First-principles data

With r²SCAN, we obtain for Si-site Cd (CdSi) (next to 3 Co and 6 Ti) in titanium cobalt silicide (TiCoSi) [P6̄2m] (site fraction 1/9) a substitutional energy of 3.7 eV.